1. In_Si near the a-SiO2/a-InGaZnO4 interface, 0.9 Å into the amorphous SiO2 from interface 2, at a site bonded to 4 O: HISS (remark: one site in one model; includes a wider rearrangement of the stack; the same calculation in HSE06 missed its lab check) thermodynamic charge-state transition energy (0/-1) measured from the valence band top of amorphous InGaZnO4 1.37 eV
2. Ga vacancy close to the interface between an amorphous Al2O3 layer and the amorphous InGaZnO4 beneath it, 2.2 Å into the amorphous InGaZnO4 from interface 1: HISS (remark: one site in one model; includes a wider rearrangement of the stack; an unsure charge correction; the same calculation in HSE06 missed its lab check) thermodynamic charge-state transition energy (+1/-1) measured from the valence band top of amorphous InGaZnO4 2.25 eV, thermodynamic charge-state transition energy (0/-1) measured from the valence band top of amorphous InGaZnO4 2.40 eV
3. oxygen vacancy with 2 incorporated fluorine atoms near the interface of amorphous HfO2 on amorphous InGaZnO4, 5.7 Å into the amorphous HfO2 from interface 1: r²SCAN (remark: one site in one model; the glass itself may hold the carrier; includes a wider rearrangement of the stack; involves a charge at which the stack's own anions bond to each other; the same calculation in HSE06 missed its lab check) thermodynamic charge-state transition energy (+2/0) measured from the valence band top of amorphous InGaZnO4 0.36 eV